Computed values

Formula; Space group; System; Theory; Remark; Result
TiPd6Ge6; P6/mmm; -; HISS; -; calculated VBM–CBM gap 0.0 eV
CsCrTe2; R3m; at 1 GPa; PBEsol; -; "largest single-site spin moment (m_max) 3.053 μB; magneto-crystalline anisotropy energy per atom (positive values indicate an easy axis) 0.071 meV/atom; E_MCA/V (easy axis positive) 0.373 MJ/m³; orbital moment of the most magnetic element 0.038 μB"
half-Heusler NbIrGe; -; -; PBEsol; -; effective mass of electrons 0.22 mₑ
HfZr2SiC4; P3m1; at 2.5 GPa; r2SCAN; doubtful; harmonic average of the effective mass of holes over crystal directions 1.158 mₑ
TaNbAs2P2; Pm; -; r2SCAN; -; bulk elastic modulus 151 GPa
SrLa2HfO6; R-3; -; HSE06; -; "density 6.716 g/cm^3; avg. NN distance rNN 2.179 angstrom; cell length a 6.115 angstrom; c lattice constant 14.66 angstrom; Hf-site bond length averaged over the 6 nearest neighbours 2.086 angstrom"
Ta2PtAl3; R-3m; -; EAM (force field); doubtful: it relaxed to a cell whose proportions differ from the given one's by over 8%; minimum optical phonon frequency ω_min at the Γ point (imaginary modes negative) -47.03 cm-1
C5N4; R3c; +1% biaxial strain in the (11-20) plane; r2SCAN+D3(BJ); -; "strong optical absorption onset E_onset at 10 μm⁻¹ 6.452 eV; reflectance at 589 nm 7.478 %; RI at 589 nm 1.753; extinction coefficient κ (λ = 589 nm) 0.000; RI at 193 nm 2.637; extinction coefficient κ (λ = 193 nm) 0.131"
HfTiZr4In4; P4/m; -; HISS; -; atomic volume 22 Å3/atom
BaNiO2; P3_121; spins up-up-down; LDA+U; -; largest single-site spin moment (m_max) 1.536 μB
BAl4N2P3; I-4m2; -; r2SCAN; -; ΔEf -0.8 eV atom⁻¹
FePt4Pd4; I4/mmm; -; PET-OMat-S (machine-learned potential); -; minimum optical phonon frequency ω_min at the Γ point (imaginary modes negative) 96.78 cm-1